Calculated properties

crystal & symmetry & system & theory & remark & result & experiment \\
\hline
GdPd2Si & Pnma & (100) surface, 11.0 Å film & HISS & doubtful: it includes the strain energy of another functional's geometry & E$_{surf}$ 1.68 J/m^2 & - \\
RhPtPd$_4$ & - & (001) thin film, about 13 Å thick (on the ordered crystal's own axes), with Ni for the outermost Pd & HSE12s & - & net magnetic moment μ 0.74 μB/atom & - \\
Zr$_3$Ti$_2$Pt & Cmmm, #65 & - & r²SCAN & - & mean density of states in a window of roughly ±0.4 eV centred on E$_F$ 1.108 states/eV per atom; enthalpy of mixing ΔH$_{mix}$ from the Cmmm end members Ti$_5$Pt and Zr$_5$Pt 10.60 meV per atom & - \\
ordered Hg$_{0.4}$Zn$_{0.6}$Se$_{0.6}$Te$_{0.4}$ & R3m, #160 & - & GGA-PBEsol & - & bulk modulus B 52 GPa & - \\
Hf4NbCN4 & R3m & neutral Hf vacancy (site 4 of 4), 30-atom cell & GGA-PBEsol & doubtful: it relaxed to a cell whose proportions differ from the given one's by over 8% & mean density of states in a window of roughly ±0.4 eV centred on E$_F$ 0.268 states/eV per atom & - \\
CrPd$_4$Au$_4$(100) slab & I4/mmm, #139 & 8.4 Å film & r²SCAN & not the ground state & net magnetic moment μ 0.42 μB/atom & - \\
YScCu2Ga2 & P-3m1 & In substituting for Ga, 1 in 12 & HSE03 & - & mean density of states in a window of roughly ±0.4 eV centred on E$_F$ 0.419 states/eV per atom & - \\
In$_2$Ga$_4$AlSb$_7$ & Imm2, #44 & neutral Ga antisite on the In site ($\mathrm{Ga_{In}}$), 28-atom cell & HSE12s & - & calculated maximum bandgap in the neighbourhood of the Fermi energy 0.664 eV; calculated occupied-unoccupied gap 0.664 eV & - \\
Cd$_4$MnS$_4$Se & I$\bar{4}$, #82 & P-on-S substitution ($\mathrm{P_{S}}$), 8.33% P & GGA-PBEsol & - & total spin moment m$_s$ of the cell 14 μ_B; largest local magnetic moment (spin contribution) 4.085 μ_B & - \\
ordered Hg$_{0.5}$Zn$_{0.5}$Se(010) slab & Cm, #8 & 10.3 Å film & Stillinger-Weber (force field) & - & E$_{surf}$ 0.71 J/m^2 & - \\
Rh2AgGa2 & P4/mbm & - & GGA-PBEsol & - & enthalpy of formation -0.46 eV per atom & - \\
ordered Mg$_{0.75}$Zn$_{0.25}$Pt & C2/m, #12 & In-on-Zn substitution ($\mathrm{In_{Zn}}$), 1 in 4 & rev-vdW-DF2 & doubtful: it includes the strain energy of another functional's geometry & ΔE$_{sub}$ 0.30 eV & - \\
Cu2ZnSnSe4 & I-42m & Ru substituting for Cu, 1 in 8 & r2SCAN+D3(BJ)-ATM & doubtful: it includes the strain energy of another functional's geometry & ΔE$_{sub}$ 1.97 eV & - \\
ordered Mg$_{0.5}$Hg$_{0.5}$Cu$_4$P$_2$ & C2/m, #12 & - & PET-OMAD-S (machine-learned potential) & - & enthalpy of formation -0.07 eV per atom & - \\
Ba$_2$VO$_4$ & I4/mmm, #139 & - & SevenNet-l3i5 (machine-learned potential) & without LO-TO splitting & highest phonon wavenumber at q = 0 (without LO–TO splitting) 546 cm-1 & - \\
beta-NiMn & - & - & r2SCAN+rVV10 & - & mean density of states in a window of roughly ±0.4 eV centred on E$_F$ 0.501 states/eV per atom; spin polarization P close to the Fermi level -37.96 %; largest local magnetic moment (spin contribution) 3.834 μ_B & - \\
SrN$_6$ & Fddd, #70 & - & PET-OMat-S (machine-learned potential) & - & enthalpy of formation -0.29 eV per atom & formation enthalpy = 6.8 kJ/mol \\
RaAg$_2$SnSe$_4$(010) slab & I222, #23 & 11.3 Å film & BEEF-vdW & - & ionisation energy 5.58 eV & - \\
V$_2$Te$_3$ & C2/m, #12 & atomically thin sheet, 1 layer & r2SCAN+D3(BJ) & - & E$_{vac}$ − E$_F$ 4.69 eV & - \\
Mg$_{12}$B$_{23}$C & R32, #155 & far pair & PET-MAD-S 1.6 (machine-learned potential) & - & energy of the pair relative to the two isolated defects 0.047 eV & - \\
Pd$_2$AuZn & - & (110) thin film, about 9 Å thick, with Ag for the outermost Au & LDA & - & E$_{vac}$ − E$_F$ 4.89 eV & - \\
WMoIr3Co3 & P-6m2 & - & OFR2 & - & mean density of states in a window of roughly ±0.4 eV centred on E$_F$ 0.691 states/eV per atom; spin polarization P close to the Fermi level 5.88 %; largest local magnetic moment (spin contribution) 0.780 μ_B & - \\
CaRu$_2$C$_2$ & I4/mmm, #139 & - & r²SCAN & - & mean density of states in a window of roughly ±0.2 eV centred on E$_F$ 0.354 states/eV per atom & - \\
HgO & P3221 & - & HSE & doubtful: it includes the strain energy of another functional's geometry & enthalpy of formation -0.25 eV per atom & formation enthalpy = -89.54 kJ/mol (red hexagonal) \\
IrRhPd(0001) slab & P$\bar{3}$m1, #164 & 13.3 Å film & r2SCAN+SOC & - & E$_{vac}$ − E$_F$ 5.03 eV & - \\
HfAuIn & P$\bar{6}$m2, #187 & Ni-on-Au substitution ($\mathrm{Ni_{Au}}$), 1 in 12 & HISS & doubtful: the cells may differ in a second way, such as a distortion that only some of them made, so their differences needn't come from the stated change & mean density of states in a window of roughly ±0.4 eV centred on E$_F$ 0.370 states/eV per atom & - \\
Ti$_2$NbVSi$_4$ & Pmmm, #47 & Pb-on-Ti substitution ($\mathrm{Pb_{Ti}}$) (next to 4 Nb and 8 Si), 12.5% Pb & r²SCAN & - & lattice parameter along the a axis 3.537 Å; b 4.506 Å; lattice parameter c 7.471 Å; average bond length at the dopant site (12 nearest neighbors) 2.962 Å; volume change per atom 3.509 % & - \\
Sr$_8$Ag(100) slab & I4/mmm, #139 & 13.7 Å film & GGA-PBEsol & - & E$_{vac}$ − E$_F$ 2.60 eV & - \\
Sc$_2$Ru$_3$In & Cmmm, #65 & - & HSE & - & mean density of states in a window of roughly ±0.4 eV centred on E$_F$ 0.584 states/eV per atom & - \\
YNb$_2$Ru$_3$ & P4/mmm, #123 & neutral Ru antisite on the Nb site ($\mathrm{Ru_{Nb}}$), 24-atom cell, from the pure elements & r²SCAN & - & formation enthalpy 1.89 eV & - \\
CdZn2O3 & Cmc21 & - & GGA-PBEsol & - & calculated electronic band gap 0.22 eV & - \\
ordered Ba$_{0.5}$Sr$_{0.25}$Ca$_{0.25}$S & P2/m, #10 & Se-on-S substitution ($\mathrm{Se_{S}}$) (next to 3 Ba, 2 Ca and 1 Sr), 6.25% Se & HSE & - & lattice parameter along the a axis 7.532 Å; b 4.347 Å; lattice parameter c 7.560 Å; average bond length at the dopant site (6 nearest neighbors) 3.132 Å; volume change per atom 0.713 % & - \\